Computed values

Ge5C [P-62m], +2% biaxial strain in the (0001) plane, other dimensions held by GFN1-xTB (tight binding) => density of states within about 0.4 eV of the Fermi energy 0.096 states/eV per atom, strain-induced change in total energy 9.794 meV atom⁻¹, avg. in-plane stress (+ = tension) 3.705 GPa
Mo2 Ni1 Si2 V1 [Pmma, no. 51] by DFT-PBE => density of states within about 0.4 eV of the Fermi energy 0.817 states/eV per atom
C1 Ta1 [P3m1, no. 156], at 8 GPa by rev-vdW-DF2 => density of states within about 0.4 eV of the Fermi energy 0.395 states/eV per atom
Mo1 Se4 Ti1 [P-3m1, no. 164], on the lattice of WMoSe4 by vdW-DF-C09 => density of states within about 0.4 eV of the Fermi energy 0.305 states/eV per atom
Hf1 O8 Ti2 W1 [Pmm2, no. 25], -0.75% biaxial strain in the (001) plane by DFT-PBEsol => density of states within about 0.4 eV of the Fermi energy 0.138 states/eV per atom, strain-induced change in total energy 1.043 meV atom⁻¹, avg. in-plane stress (+ = tension) -1.315 GPa
Nb1 O4 Ta1 [Pmmm, no. 47], -2.4% uniaxial strain along [010] by DFT-PBEsol => density of states within about 0.4 eV of the Fermi energy 0.462 states/eV per atom, σ (uniaxial, tension positive) -10.83 GPa
As2 Co2 Ir1 Ni1 [P-62m, no. 189], +2% biaxial strain in the (0001) plane by DFT-PBE => density of states within about 0.4 eV of the Fermi energy 0.862 states/eV per atom, DOS spin polarization near EF -46.42 %, maximum atom-resolved spin moment 0.565 Bohr magnetons, strain-induced change in total energy 3.301 meV atom⁻¹, avg. in-plane stress (+ = tension) 1.720 GPa
Mo2CrN3 [Cmc21], +2.4% biaxial strain in the (001) plane, other dimensions held by DFT-r2SCAN => density of states within about 0.4 eV of the Fermi energy 0.651 states/eV per atom, strain-induced change in total energy 23.95 meV atom⁻¹, avg. in-plane stress (+ = tension) 15.92 GPa
C2 Hf1 W3 [P6₃/mmc, no. 194], -2% biaxial strain in the (0001) plane by vdW-DF-cx => density of states within about 0.4 eV of the Fermi energy 0.690 states/eV per atom, strain-induced change in total energy 13.75 meV atom⁻¹, avg. in-plane stress (+ = tension) -9.142 GPa
Nb2 O8 Ti1 W1 [Cm, no. 8] by DFT-r2SCAN => density of states within about 0.4 eV of the Fermi energy 0.357 states/eV per atom
Nb3 Re1 S4 Se4 [P3m1, no. 156], -1% biaxial strain in the (0001) plane by rev-vdW-DF2 => density of states within about 0.4 eV of the Fermi energy 0.676 states/eV per atom
CrTiNbN3 [P3m1] by DFT-PBE (remark: doubtful) => density of states within about 0.4 eV of the Fermi energy 0.819 states/eV per atom
As8 Te9 [R-3m, no. 166] by PBE+D3(BJ) => density of states within about 0.4 eV of the Fermi energy 0.182 states/eV per atom
HfTi7Si7Ge [Pm], +4.5% biaxial strain in the (001) plane by TPSS => density of states within about 0.4 eV of the Fermi energy 0.462 states/eV per atom
Ag3 Co1 Cu2 Sn6 [P-3m1, no. 164] by DFT-PBEsol => density of states within about 0.4 eV of the Fermi energy 0.457 states/eV per atom
C7 Nb5 Ta2 [C2/m, no. 12] by DFT-PBEsol => density of states within about 0.4 eV of the Fermi energy 0.348 states/eV per atom